crystal, system, functional, remark, "doped-to-undoped conduction band velocity ratio at the filling level for one electron per dopant, corrected for supercell band folding", "conduction-band spectral weight after unfolding, at the energy one electron per impurity atom would reach [%]", As contribution to the conduction band at the energy reached by filling it with one electron per dopant [%], "percentage contribution of the replaced atom to the undoped conduction band, at the level it would fill to if each dopant gave one electron [%]"
"As-doped GaN (P63mc, 1.39% of N sites substituted, 6.1×10²⁰ cm⁻³)", "periodic array of neutral dopants, at the undoped r2SCAN lattice, no spin-orbit coupling", r²SCAN, not checked against measurements, 1, 97, 0.5, 0.9